DFT results

Within PBEsol ΔSCF on r2SCAN+rVV10 geometries, an N atom (in C4H12HfN2; bonded to 2 C and Hf; one of 2 alike) of the adsorbed product of the step O-H* + O-Hf(NMe2)3* → (O)2Hf(NMe2)2* + HNMe2 (earlier: Hf(NMe2)4 binds at O-H and loses NMe2 as HNMe2) on (0001) face of hexagonal-phase La₂O₃ after hydroxylation, with OH at an areal density of 10.0 nm⁻² (coverage 0.83 per nm²) (remark: not checked against measurements; one of several forms of this termination; the surface is metastable, as it has a lower form; the product may have lower forms; a little less sure, as it converged slowly) is found to have a core-level N 1s binding-energy shift (relative to N bonded to 2 C and Hf in gaseous Hf(NMe2)4) of -2.05 eV.
A V(Co) center in hcp Co (in the lowest form on its migration path) was studied in DFT (PBEsol), where its change in the total moment from the defect equals -1.0 μB.
the Se + Sn system (two neutral atoms in free space) (lowest electronic state found, relative to the separate atoms) was studied in scalar-relativistic PBE0 (remark: not checked against measurements), where its interaction energy (1.3 Å apart) equals 50.43 eV, its interaction energy (1.4 Å apart) equals 32.08 eV, its interaction energy (1.5 Å apart) equals 19.63 eV, its interaction energy (1.6 Å apart) equals 11.09 eV, its interaction energy (1.8 Å apart) equals 1.322 eV and its interaction energy (2 Å apart) equals -2.909 eV.
Within HSE06 on r2SCAN geometries, an O atom (neighbours Ga at 1.84 Å (which has 4 O), Zn at 1.89 Å (4 O), Zn at 1.89 Å (4 O); 2.3 Å from the defect) at an O vacancy holding one H (charge -1; as H on metal; the missing O was bonded to 1 In, 1 Ga and 2 Zn; nearest metals Ga at 1.7 Å, Zn at 2.0 Å, Zn at 2.4 Å, In at 3.1 Å and Ga at 3.2 Å) in amorphous InGaZnO4 (remark: such values missed their lab check; a learned potential made the glass; it may ionize in a larger cell; metals trap two of the electrons, and in HSE06 such forms are almost never as stable as charge +1; the sign means little, as η is near 1) is found to have a quadrupole coupling C_Q of ¹⁷O of 3.92 MHz and a field-gradient asymmetry η of 0.99.
a single Ta adatom at a type-A step edge (square microfacet) of Ru(0001) was studied in RPBE (remark: the same calculation in r2SCAN+rVV10 missed its lab check on metal adatoms), where its adsorption energy at the step's foot, from the free atom (negative if bound) equals -8.078 eV.
Within ωB97M-V//ωB97X-D3(BJ), the gas-phase dissociation In(NEtMe)2⁻ → In(NEtMe)⁻ + NEtMe (remark: not checked against measurements) is found to have a dissociation energy at 0 K of 2.53 eV.
gaseous CoCp(CO)(NH3) (name: ammine(carbonyl)(cyclopentadienyl)cobalt) was studied in ωB97X-D3(BJ) (remark: a ground state's spin is unsure), where its Hirshfeld charge on the Co atom equals 0.09 e, its Hirshfeld charge on the cyclopentadienyl ligand equals -0.23 e, its Hirshfeld charge on the carbonyl ligand equals -0.08 e, its Hirshfeld charge on the ammine ligand equals 0.22 e, its Hirshfeld spin population on the Co atom equals 1.86 and its Hirshfeld spin population on the cyclopentadienyl ligand equals 0.16.
the aqueous oxidation of the Si-Si bond of SiH-Si under the dimer of a nine-atom cage cut from Si(100) and capped with H (a cluster model of silicon) by peracetic acid (3 further explicit waters, etchant at 1 mol/L, one-step oxidation) was studied in LC-ωPBE-D3(BJ)/SMD//B3LYP-D4 (remark: this method missed its lab check; the change with temperature is unreliable), where its log10 of the Eyring rate per bond in s⁻¹ (80 °C, 1 mol/L of etchant) equals -8.2.
The O(N)–Oᵢ complex in β-Si₃N₄ in P6₃/m, hexagonal (charge -1, on the N site with 3 Si at 1.73 Å, atom: Si with 1 O at 1.61 Å and 3 N at 1.73 to 1.75 Å, part of the defect) was studied in HSE06 ΔSCF on r2SCAN geometries (remark: such values missed their lab check; the frozen core may make Si's shifts 10 to 20% too large), where its core-level Si 2p binding-energy shift (relative to the perfect crystal) equals -0.86 eV.
The reaction [C5H7O2]* + Ru(EtCp)2 → EtCp* + [C5H7O2]Ru(EtCp)* (Ru(EtCp)2 = bis(ethylcyclopentadienyl)ruthenium) at a full inhibitor layer of acetylacetone (enol) (bound by Hacac + OH* → C5H7O2* + H2O; 2.8 per nm²) on wurtzite CoO(0001) with 5.7 bridging OH per nm² (a model of native cobalt oxide) (1.40 nm² cell, gas at 10 Pa) was studied in transition-state theory on r2SCAN+rVV10 (remark: not checked against measurements; a structure isn't fully relaxed; from a constrained structure, not a true saddle; with estimated vibrations), where its log10 of the prefactor of the reaction from the adsorbed state in s⁻¹ (250 °C) equals 13.3 and its log10 of the rate constant of the reaction from the adsorbed state in s⁻¹ (250 °C) equals -49.4.
4H-SiC (P63mc) with Sb on 2.08% of the Si sites (1.0×10²¹ cm⁻³) (periodic array of neutral dopants, site beside 4 C (hexagonal), at the undoped r2SCAN lattice, site symmetry 3m) was studied in DFT (r2SCAN) (remark: not checked against measurements; another form is close in energy, and other methods may prefer it), where its mean nearest-neighbor distance of Sb equals 2.066 Å, its shortest nearest-neighbor distance of Sb equals 2.064 Å, its longest nearest-neighbor distance of Sb equals 2.071 Å, its displacement of Sb from the lattice site equals 0.00 Å, its mean nearest-neighbor distance of the replaced atom in the undoped host equals 1.888 Å and its mean linear lattice strain if the cell were freed equals 0.319 %.
Within r2SCAN on r2SCAN+rVV10 geometries, a surface Ir atom (bonded to 9 Ir, and to Cl of the adsorbate; 1.2 Å below the adsorbate-free surface's top heavy atom) beside intact adsorbed AlMe2Cl on Ir(111) slab with a p(2×2) array of O adatoms in threefold fcc positions (¼ monolayer) (coverage 0.98 per nm²) (remark: at best metastable, as a reacted form is lower) is found to have a Bader charge of Ir (ground state) of 0.09 e and a Bader charge of Ir (with the core hole, counting its charge) of -0.08 e.
lone Ta adatom on a suspended h-BN sheet, one layer thick, with a tetravacancy of one N and its three neighbours, its 6 edge atoms replaced by O was studied in RPBE on r2SCAN+rVV10 geometries (remark: not checked against measurements), where its barrier to pass through the sheet from where it lands equals 0.98 eV and its barrier to pass through the sheet from its deepest site equals 0.91 eV.
Within LAK, AlMgSi in Pnma, orthorhombic (remark: not checked against measurements) is found to have a Fermi surface area summed over both spins of 20.1 Å⁻², a mean Fermi velocity of 10.0 ×10⁵ m/s and a density of states at the Fermi level of 0.237 states/(eV atom).
Within transition-state theory on r2SCAN+rVV10, the reaction Mo(CO)5* + H2 → Mo(CO)4(H2)* + CO on Si(100)-(2×1), with one H on each dimer atom, carrying the product of Mo(CO)6 → Mo(CO)5* + CO (1.18 nm² cell, gas at 10 Pa) (remark: not checked against measurements; a lower path may exist; the ligand could probably leave far faster unaided) is found to have a Arrhenius activation energy of the reaction from the adsorbed state (250 °C) of 1.53 eV, a log10 of the prefactor of the reaction from the adsorbed state in s⁻¹ (250 °C) of 12.2, a log10 of the rate constant of the reaction from the adsorbed state in s⁻¹ (250 °C) of -2.6, a log10 of the reverse rate constant in s⁻¹ (250 °C) of 8.1 and a log10 of the reaction probability per collision (250 °C) of -14.9.
Within RPBE ΔSCF on r2SCAN+rVV10 geometries, an F atom (bonded to 3 Mo of the surface; one of 3 alike) of the adsorbed product of the step WF4* → WF3* + F* (earlier: WF6 dissociates at its bond to F, then the fragment gives F to the face) on pristine molybdenum (110) substrate (coverage 0.89 per nm²) (remark: its lab check passed, but had no case like this; the product may have lower forms) is found to have a core-level F 1s binding energy (from the Fermi level, calibrated to one measured line) of 684.54 eV.
Within r2SCAN-D4//ωB97X-D3(BJ), dissociative electron capture by gaseous ZrClBr₃ to give ZrClBr₂ + Br⁻ (remark: not checked against measurements) is found to have a thermochemical threshold energy at 0 K of 0.96 eV.
Within rev-vdW-DF2, an antiparallel bilayer of boron phosphide on MoS2 in AbA Cb stacking (sites lettered from the bottom, anions in capitals, strained to a common lattice) (remark: not checked against measurements) is found to have a valence band maximum relative to the vacuum above of -5.320 eV and a conduction band minimum relative to the vacuum above of -4.410 eV.
Vacancy-mediated Fe diffusion in AlRu in Pm-3m, cubic (on Ru's site, paired with a vacancy of Ru, rich limits set by the pure elements or spontaneous vacancies, ignoring other compounds) was studied in PBEsol on r2SCAN geometries (remark: the same calculation in r2SCAN missed its lab check; an upper bound; diffusion in real samples may be far faster), where its activation energy of diffusion with equilibrium vacancies (Ru-rich) equals 4.06 eV and its activation energy of diffusion with equilibrium vacancies (Al-rich) equals 2.81 eV.
Zr at the coincidence-site interface joining Mo(001) to TiN(001) (one solute atom per 0.79 nm², matched at 8:9 surface cells, rotated by 45°, TiN strained by -0.7% and -0.7%) was studied in DFT (r2SCAN) (remark: this method missed its lab check; an idealized interface, with no sites tried inside the TiN), where its Rice-Wang change in the work of separation per solute atom (negative if embrittling) (solute on the TiN fracture surface) equals 4.25 eV and its change in the work of separation per area (solute on the TiN fracture surface) equals 0.86 J/m².
Within r2SCAN-D4//ωB97X-D3(BJ), the gas-phase ion-pair formation e⁻ + Ni(OAc)2 → Ni(OAc)⁺ + OAc⁻ + e⁻ (remark: not checked against measurements; a ground state's spin is unsure) is found to have a thermochemical threshold energy at 0 K of 9.03 eV.
aluminum cluster (n = 2) on a monolayer WSe₂ support (lowest form found, unreacted with the surface) was studied in DFT (PBEsol) (remark: the same calculation in r2SCAN+rVV10 missed its lab check), where its binding energy per atom against isolated adatoms (positive if bound) equals 0.29 eV, its energy to detach one atom as an isolated adatom equals 0.58 eV, its energy per atom relative to the bulk metal equals 2.28 eV and its binding energy per atom against free atoms (positive if bound) equals 1.53 eV.
Rh(cyclo[CCHCHCHCH])(cod) adsorbed on Rh(111) (cod: 1,5-cyclooctadiene) was studied in RPBE//rev-vdW-DF2 (remark: the same calculation in rev-vdW-DF2 missed its lab check), where its formation energy (against Rh(s), CH4(g) and H2(g)) equals 15.34 eV.
the 2D heterojunction of monolayer HfSe₂ and polar α-In₂Se₃-structured monolayer Ga₂Se₃ (1×1 on 1×1 cells, the polar layer strained to fit, the polar layer's dipole towards HfSe2, which lies on its fourfold side) was studied in optB86b-vdW (remark: not checked against measurements; rough, as the gap is nearly or fully closed), where its valence band maximum relative to the vacuum above equals -5.158 eV and its conduction band minimum relative to the vacuum above equals -5.161 eV.